Simulation summary

Li2TaNbO6 in R-3, at 9 GPa / DFT (PBEsol) / electron effective mass: 0.62 m0
ordered AlSb0.25As0.75 in P-43m / SCAN / electron effective mass: 0.17 m0
La3Au3As4 in I-43d / DFT (PBEsol) / electron effective mass: 0.32 m0
rock salt strontium selenide in Fm-3m, under uniaxial strain of +2.4% in the [001] direction / DFT (PBEsol) (remark: doubtful) / electron effective mass: 0.38 m0
MoSeTe, free-standing 2D crystal, uniaxially strained in-plane by -0.75%, normal to a shortest lattice vector / DFT (PBE) / electron effective mass: 0.63 m0
MgCdZn2O4 in Amm2, +1.2% biaxial strain in the (001) plane / DFT (PBE) / electron effective mass: 0.18 m0
T-phase bismuth ferrite, (001) plane strained biaxially by +1.6%, remaining dimensions unchanged / mBJ / electron effective mass: 0.77 m0
ZrSi5N8 in Pm / DFT (PBE) / electron effective mass: 1.16 m0
InAl2GaAs3Sb in P1 / r2SCAN meta-GGA / electron effective mass: 0.08 m0
InGaSSe in Pm, -0.75% uniaxial strain along [100] / DFT-LDA / electron effective mass: 0.10 m0
Sr2ScNbO6 in Amm2, biaxially strained by +3% in the (010) plane / WC / electron effective mass: 1.79 m0
Ge4HfSnO8 in P2/m / DFT (PBEsol) / electron effective mass: 0.58 m0